[DFT (PBE)] InGaAlAs3 (Imm2, #44): lowest ω_opt(Γ) (< 0 if imaginary) = 57.59 1/cm